Simulation summary

Np₂CaBa₃O₉ in C2/m by r2SCAN => energy above hull 45 meV/atom, cohesive energy 6.14 eV/atom, density 7.14 g/cm³, formation energy with spin-orbit coupling -3.329 eV/atom
Pt2B in P21/c by r2SCAN => bulk modulus 244 GPa